Computed values

r2SCAN ΔSCF on r2SCAN+rVV10 geometries gives an F atom (bonded to Mo; F-Mo 1.81 Å) of intact adsorbed MoF6 on F-terminated m-HfO2(-111) (18.3 F nm⁻²) (coverage = 0.76/nm2) (remark: its lab check passed, but had no case like this; the surface is metastable, as it has a lower form; a bond of the surface opens; less sure, as electrons probably drifted into a level that the hole pulls down) a F 1s BE (vs. E_vac of the adsorbate-free surface, one-point calibration to experiment) of 693.59 eV.